## MgGaAlO4 (space group P4_122, No. 91)
r2SCAN shifted to the HSE06 gap results
RI (long-wavelength limit): 1.74
high-frequency relative permittivity: 3.03
refractive index at a wavelength of 589 nm: 1.76
optical anisotropy Δn in the long-wavelength limit: 0.000
birefringence at a wavelength of 589 nm: 0.000
constringence: 62

## Li5AlS4 (space group P2_1/m, No. 11)
r2SCAN shifted to the HSE06 gap results
RI (long-wavelength limit): 2.02
high-frequency relative permittivity: 4.10
refractive index at a wavelength of 589 nm: 2.08
optical anisotropy Δn in the long-wavelength limit: 0.030
birefringence at a wavelength of 589 nm: 0.036
constringence: 26

## Rb2K2HgSb2 (space group R-3m, No. 166)
r2SCAN+rVV10 shifted to the HSE06 gap results
RI (long-wavelength limit): 2.42
high-frequency relative permittivity: 5.88
refractive index at a wavelength of 589 nm: 3.26
optical anisotropy Δn in the long-wavelength limit: 0.786
birefringence at a wavelength of 589 nm: 1.728
direct absorption edge (α = 1 μm⁻¹): 2.00 eV

## Sr5InSe6 (space group C2/m, No. 12)
r2SCAN+rVV10 shifted to the HSE06 gap results
RI (long-wavelength limit): 2.70
high-frequency relative permittivity: 7.31
refractive index at a wavelength of 589 nm: 2.77
optical anisotropy Δn in the long-wavelength limit: 0.405
birefringence at a wavelength of 589 nm: 0.096
direct absorption edge (α = 1 μm⁻¹): 0.69 eV

## KCO (space group I4/mmm, No. 139)
r2SCAN shifted to the HSE06 gap results
RI (long-wavelength limit): 1.69
high-frequency relative permittivity: 2.86
refractive index at a wavelength of 589 nm: 1.72
optical anisotropy Δn in the long-wavelength limit: 0.394
birefringence at a wavelength of 589 nm: 0.422
constringence: 31

## CaHgAl2Br8 (space group R-3, No. 148)
r2SCAN+rVV10 shifted to the HSE06 gap results
RI (long-wavelength limit): 1.86
high-frequency relative permittivity: 3.46
refractive index at a wavelength of 589 nm: 1.90
optical anisotropy Δn in the long-wavelength limit: 0.016
birefringence at a wavelength of 589 nm: 0.020
constringence: 27

## Cs2PtU3O12 (space group R-3m)
r2SCAN shifted to the HSE06 gap results
RI (long-wavelength limit): 2.12
high-frequency relative permittivity: 4.49
refractive index at a wavelength of 589 nm: 2.21
optical anisotropy Δn in the long-wavelength limit: 0.089
birefringence at a wavelength of 589 nm: 0.102
constringence: 16

## Cs2RbPbBr5 (space group Immm)
r2SCAN shifted to the HSE06 gap + spin-orbit coupling results
RI (long-wavelength limit): 1.82
high-frequency relative permittivity: 3.33
refractive index at a wavelength of 589 nm: 1.93
optical anisotropy Δn in the long-wavelength limit: 0.115
birefringence at a wavelength of 589 nm: 0.232
constringence: 5.8